1. gaseous C2F5CH2OH, name: 2,2,3,3,3-pentafluoro-1-propanol: binary-encounter-Bethe (BEB) theory on Hartree-Fock orbitals with an ωB97M-V threshold (remark: not checked against measurements) Maxwellian electron-impact ionization rate coefficient at T_e = 2 eV 3.8e-17 m³/s, Maxwellian electron-impact ionization rate coefficient at T_e = 3 eV 4.8e-16 m³/s, Maxwellian electron-impact ionization rate coefficient at T_e = 5 eV 5e-15 m³/s, Maxwellian electron-impact ionization rate coefficient at T_e = 10 eV 4.1e-14 m³/s
2. gaseous VBr4, name: vanadium tetrabromide: binary-encounter-Bethe (BEB) theory on Hartree-Fock orbitals with an ωB97M-V threshold (remark: not checked against measurements; its ionization threshold is unsure; Hartree-Fock's electronic state may differ from DFT's) Maxwellian electron-impact ionization rate coefficient at T_e = 2 eV 5.1e-16 m³/s, Maxwellian electron-impact ionization rate coefficient at T_e = 3 eV 4.2e-15 m³/s, Maxwellian electron-impact ionization rate coefficient at T_e = 5 eV 2.8e-14 m³/s, Maxwellian electron-impact ionization rate coefficient at T_e = 10 eV 1.4e-13 m³/s
3. gaseous YMeCl2, name: dichloro(methyl)yttrium: binary-encounter-Bethe (BEB) theory on Hartree-Fock orbitals with an ωB97M-V threshold (remark: not checked against measurements; Hartree-Fock's electronic state may differ from DFT's) Maxwellian electron-impact ionization rate coefficient at T_e = 2 eV 3.3e-16 m³/s, Maxwellian electron-impact ionization rate coefficient at T_e = 3 eV 2.9e-15 m³/s, Maxwellian electron-impact ionization rate coefficient at T_e = 5 eV 1.9e-14 m³/s, Maxwellian electron-impact ionization rate coefficient at T_e = 10 eV 1e-13 m³/s
4. gaseous CoCl2(OMe2), name: dichloro(dimethyl ether)cobalt: binary-encounter-Bethe (BEB) theory on Hartree-Fock orbitals with an ωB97M-V threshold (remark: not checked against measurements; Hartree-Fock's electronic state may differ from DFT's) Maxwellian electron-impact ionization rate coefficient at T_e = 2 eV 3.2e-16 m³/s, Maxwellian electron-impact ionization rate coefficient at T_e = 3 eV 2.8e-15 m³/s, Maxwellian electron-impact ionization rate coefficient at T_e = 5 eV 1.9e-14 m³/s, Maxwellian electron-impact ionization rate coefficient at T_e = 10 eV 1e-13 m³/s